Simulation summary

[r²SCAN] Ar at the Σ13 (510)[001] symmetric tilt grain boundary in bcc Mo, most stable interstitial site that displaces no host atom, one solute atom per 0.76 nm² (remark: this method missed its lab check): solute segregation energy, referenced to a substitutional site in bulk Mo (negative values favour segregation) = -1.82 eV